{"compound": "V12Ga3As", "space_group": "Pmmm", "method": "r2SCAN", "V–V nearest-neighbor distance [Å]": 2.31, "NN V–As separation [Å]": 2.63, "NN V–Ga separation [Å]": 2.65}
{"compound": "SrYAuSe3", "space_group": "P2_1/m", "method": "r²SCAN+rVV10", "NN Au–Se separation [Å]": 2.65, "NN Y–Se separation [Å]": 2.85, "NN Sr–Se separation [Å]": 3.10}
{"compound": "Tl2PbPuS4", "space_group": "P2/m", "method": "r²SCAN+rVV10", "NN Pu–S separation [Å]": 2.66, "NN Pb–S separation [Å]": 2.93, "NN Tl–S separation [Å]": 3.12}
{"compound": "TaAu3Po4", "space_group": "P-43m", "method": "r²SCAN+rVV10", "NN Au–Po separation [Å]": 2.77, "NN Ta–Po separation [Å]": 2.84}
{"compound": "YbPuGe2O7", "space_group": "C2", "method": "r²SCAN+U", "NN Ge–O separation [Å]": 1.74, "NN Yb–O separation [Å]": 2.24, "NN Pu–O separation [Å]": 2.30}
{"compound": "Li2SrGeO2S2", "space_group": "C2", "method": "r2SCAN", "NN Ge–O separation [Å]": 1.75, "NN Li–O separation [Å]": 1.84, "NN Ge–S separation [Å]": 2.23, "NN Sr–O separation [Å]": 2.56}
{"compound": "Ba2PdPt4Ga3", "space_group": "P-4m2", "method": "r2SCAN", "NN Pt–Ga separation [Å]": 2.52, "NN Pd–Pt separation [Å]": 2.70, "NN Ba–Pt separation [Å]": 3.32}
{"compound": "SrY4Se5", "space_group": "C2/m", "method": "r²SCAN+rVV10", "NN Y–Se separation [Å]": 2.80, "NN Sr–Se separation [Å]": 2.98}
{"compound": "Y2CuZn3", "space_group": "Pmm2", "method": "r2SCAN", "NN Cu–Zn separation [Å]": 2.51, "Zn–Zn nearest-neighbor distance [Å]": 2.52, "NN Y–Cu separation [Å]": 3.04, "NN Y–Zn separation [Å]": 3.04}
{"compound": "C14H14O4", "space_group": "P2_1", "method": "r²SCAN+rVV10", "NN C–H separation [Å]": 1.08, "NN C–O separation [Å]": 1.21, "C–C nearest-neighbor distance [Å]": 1.39}
{"compound": "CaCo3P2", "space_group": "C2/m", "method": "r2SCAN", "NN Co–P separation [Å]": 2.15, "NN Ca–P separation [Å]": 2.82}
{"compound": "BaScPuO6", "space_group": "P-31c", "method": "r²SCAN+U", "NN Pu–O separation [Å]": 2.00, "NN Sc–O separation [Å]": 2.11, "NN Ba–O separation [Å]": 2.70}
{"compound": "Li4Ca3Sn2N6", "space_group": "C2/m", "method": "r2SCAN", "NN Li–N separation [Å]": 1.92, "NN Sn–N separation [Å]": 2.02, "NN Ca–N separation [Å]": 2.43}
{"compound": "LaRhPtAl5", "space_group": "Imm2", "method": "r2SCAN", "NN Rh–Al separation [Å]": 2.34, "NN Pt–Al separation [Å]": 2.39, "NN La–Pt separation [Å]": 3.30}
{"compound": "BiOF", "space_group": "Pnma", "method": "r²SCAN+rVV10", "NN Bi–O separation [Å]": 2.23, "NN Bi–F separation [Å]": 2.37}
{"compound": "MnSbO4", "space_group": "I41md", "method": "r²SCAN+U", "NN Mn–O separation [Å]": 1.92, "NN Sb–O separation [Å]": 1.98}
{"compound": "Sr4GeI4", "space_group": "C2/m", "method": "r²SCAN+rVV10", "NN Sr–Ge separation [Å]": 3.02, "NN Sr–I separation [Å]": 3.35}
{"compound": "Sr3Mg7Ga4", "space_group": "C2/m", "method": "r2SCAN", "NN Mg–Ga separation [Å]": 2.82, "NN Sr–Ga separation [Å]": 3.29}
{"compound": "NbGe2", "space_group": "I4/mmm", "method": "r2SCAN", "NN Nb–Ge separation [Å]": 2.77}
{"compound": "BaCuZn", "space_group": "C2/m", "method": "r2SCAN", "NN Cu–Zn separation [Å]": 2.52, "NN Ba–Cu separation [Å]": 3.23}
{"compound": "V2Rh9Cu", "space_group": "P4/mmm", "method": "r2SCAN", "NN V–Rh separation [Å]": 2.59, "Rh–Rh nearest-neighbor distance [Å]": 2.65, "NN Rh–Cu separation [Å]": 2.67}
{"compound": "LaMg2Ge2", "space_group": "P4/mmm", "method": "r2SCAN", "Ge–Ge nearest-neighbor distance [Å]": 2.43, "NN Mg–Ge separation [Å]": 2.79, "NN La–Ge separation [Å]": 3.31}
{"compound": "K2CrPu3O12", "space_group": "Cm", "method": "r²SCAN+U", "NN Pu–O separation [Å]": 1.87, "NN Cr–O separation [Å]": 1.94, "NN K–O separation [Å]": 2.69}
{"compound": "Ca2EuSbO6", "space_group": "Pc", "method": "r2SCAN", "NN Sb–O separation [Å]": 1.98, "NN Ca–O separation [Å]": 2.25, "NN Eu–O separation [Å]": 2.31}